Ga3In4As2Sb5 (space group No. 1), neutral Sb antisite on the Ga site (next to 3 As and 3 Sb), supercell of 28 atoms / BEEF-vdW / density of states within about 0.4 eV of the Fermi level 0.500 states/eV per atom
CuAu-ordered copper indium disulfide, Hf-on-In substitution, 1 of 8 replaced / rMS-RPBEl (remark: doubtful: it includes the strain energy of another functional's geometry) / substitution energy -1.06 eV
Sc4SiPS2 (space group No. 119) / GGA-PBEsol / lowest optical phonon at the zone centre (negative if imaginary) 138.5 cm⁻¹
Al2VTi (space group No. 123), (110) surface plane, 9.6 Å thick film / HSEsol / density of states within about 0.2 eV of the Fermi level 0.435 states/eV per atom
Ti2FeIr (space group P4/mmm), (110) surface, 8.4 Å film / r²SCAN (remark: doubtful) / density of states within about 0.2 eV of the Fermi level 0.671 states/eV per atom / spin polarisation near the Fermi level -17.82 % / largest spin moment on one atom 2.223 μB
Pd3Pt (space group No. 187), (11-20) surface plane, 8.2 Å thick film / r²SCAN / mean distance to the nearest neighbour 2.662 Å / distance between the film's outermost nuclei 6.798 Å / shortest distance between two atoms 2.593 Å
Fe2Zn25Se27 (space group No. 44), small pair separation / GGA-PBEsol / net spin moment of the cell 8 μB / largest spin moment on one atom 3.230 μB
PtFe3, thin (100)-oriented layer, thickness: approx. 7 Å / GGA-PBEsol / calculated band gap 0.00 eV
W2Ta5CN6 (space group No. 156), Ti-on-W substitution (site 2 of 2), dopant: Ti, 25% / HSE / density of states within about 0.4 eV of the Fermi level 0.239 states/eV per atom
GaIn3Pd4Sr2 (space group No. 115), K-on-Sr substitution, 1 of 8 replaced / GGA-PBEsol / density of states within about 0.4 eV of the Fermi level 0.489 states/eV per atom
In4Ga3Sb7 (space group R3), neutral Ga vacancy, 28-atom cell / MS-PBEl / calculated gap between filled and empty levels 0.000 eV
V2MgSe4 (space group No. 12), (010) surface plane, 5.1 Å thick film / r²SCAN / net magnetic moment 0.19 μB/atom